Compound & Symmetry & Functional & Remark & net spin moment [Bohr magnetons per atom] \\
\hline
titanium(III) sulfide & R3̄, no. 148 & r²SCAN & the magnetic order is undecided & 0.12 \\
Cl6 Cs3 Eu1 & P2₁/c, no. 14 & GGA-PBE & - & 0.60 \\
Br6 K1 V1 W1 & P3, no. 143 & r2SCAN+U+rVV10 & - & 0.00 \\
Br2 Cs1 In1 & Amm2, no. 38 & r2SCAN+rVV10 & - & 0.00 \\
HfZrTa4Si2 & I-4m2 & GGA-PBE & - & 0.00 \\
La2MgZrO6 & C2/m & r²SCAN & - & 0.00 \\
Fe1 Ni1 Si2 W2 & Cmcm, no. 63 & r²SCAN & - & 0.00 \\
Co3 Ni2 Th1 & Cmmm, no. 65 & r²SCAN & - & 0.80 \\